Calculated properties

Task: estimate the r2SCAN+rVV10 with HSE06 band edges result for an Au (100)/KNbO3 (010) stack, lattice match 3 (remark: this method failed a lab check: a barrier's change between two metals on one substrate).
Answer: n-type Schottky barrier 0.0361 eV and p-type Schottky barrier 3.25 eV

Task: estimate the r2SCAN+rVV10 with HSE06 band edges result for the Bi (0001)–AlF3 (10−10) interface.
Answer: n-type Schottky barrier 2.04 eV

Q: What does r2SCAN+rVV10 with HSE06 band edges give for a HoS (100)/InGaP2 (100) [zincblende (110)] stack (remark: this method failed a lab check: a barrier's change between two metals on one substrate; 4f levels left out)?
A: The n-type Schottky barrier is 1.16 eV and the p-type Schottky barrier is 0.623 eV.

Q: What does r2SCAN+rVV10 with HSE06 band edges give for a NbO (110)/CaMg2Bi2 (0001) stack (remark: this method failed a lab check: a barrier's change between two metals on one substrate)?
A: The n-type Schottky barrier is 0.391 eV.

Q: What does r2SCAN with HSE06 band edges give for the InAs (001)–Ru interface (remark: this method failed a lab check: a barrier's change between two contacts on one III–V crystal; this method failed a lab check: a barrier's change between two nitrides or other such compounds on Si or Ge)?
A: The n-type Schottky barrier is -0.328 eV and the p-type Schottky barrier is 0.577 eV.

Task: estimate the r2SCAN with hybrid band edges result for the Ca0.6Zr0.4O1.4/GaN interface (remark: a learned potential made the glass; this method failed a lab check: barrier for electrons).
Answer: CBO (Ca0.6Zr0.4O1.4 relative to GaN) 1.89 eV

Q: What does r2SCAN+rVV10 with HSE06 band edges give for a TiW (110) [bcc (110)]/Ca3SiO (001) stack (remark: this method failed a lab check: a barrier's change between two metals on one substrate)?
A: The n-type Schottky barrier is 0.481 eV and the p-type Schottky barrier is 0.0724 eV.

Q: What does r2SCAN+rVV10 with HSE06 band edges give for Fm-3m Ag(111) on R-3m B(10-11) (remark: this method failed a lab check: a barrier's change between two metals on one substrate)?
A: The n-type Schottky barrier is 1.68 eV and the p-type Schottky barrier is 0.370 eV.

Task: estimate the r2SCAN+rVV10 with HSE06 band edges result for Cmcm TiSi2(010) on Fm-3m Na2Se(110), fit 2 (remark: this method failed a lab check: a barrier's change between two metals on one substrate).
Answer: n-type Schottky barrier 0.357 eV and p-type Schottky barrier 2.59 eV

Task: estimate the r2SCAN+rVV10 with HSE06 band edges result for P42/nmc Nb4O5(100) on I-42d CuAlS2(101) (remark: this method failed a lab check: a barrier's change between two metals on one substrate).
Answer: n-type Schottky barrier 1.55 eV and p-type Schottky barrier 1.59 eV

Q: What does r2SCAN+rVV10 with HSE06 band edges give for the Td-WTe2/ML GeS contact (remark: this method failed a lab check: a barrier's change between two contacts, against spectra)?
A: The n-type Schottky barrier is 1.58 eV and the p-type Schottky barrier is 0.824 eV.

Q: What does r2SCAN+rVV10 with HSE06 band edges give for a TaMoN (001)/cubic CdS (100) stack (remark: this method failed a lab check: a barrier's change between two metals on one substrate)?
A: The n-type Schottky barrier is -0.467 eV and the p-type Schottky barrier is 2.58 eV.

Task: estimate the r2SCAN+rVV10 with HSE06 band edges result for a NdZn (100)/Zr3GeO8 (001) stack (remark: this method failed a lab check: a barrier's change between two metals on one substrate; 4f levels left out).
Answer: n-type Schottky barrier 0.562 eV and p-type Schottky barrier 5.15 eV

Task: estimate the r2SCAN+rVV10 with HSE06 band edges result for a Mn2Au (110)/RbSmSe2 (10-14) stack (remark: this method failed a lab check: a barrier's change between two metals on one substrate; 4f levels left out).
Answer: n-type Schottky barrier 0.620 eV and p-type Schottky barrier 1.89 eV

Q: What does r2SCAN+rVV10 with HSE06 band edges give for a TbTe (100)/tetragonal PbTiO3 (210) stack (remark: this method failed a lab check: a barrier's change between two metals on one substrate; 4f levels left out)?
A: The n-type Schottky barrier is 0.145 eV and the p-type Schottky barrier is 2.71 eV.

Task: estimate the r2SCAN+rVV10 with HSE06 band edges result for a HoRh (110)/RbCl (100) stack, lattice match 2 (remark: this method failed a lab check: a barrier's change between two metals on one substrate; 4f levels left out).
Answer: n-type Schottky barrier 1.02 eV and p-type Schottky barrier 5.27 eV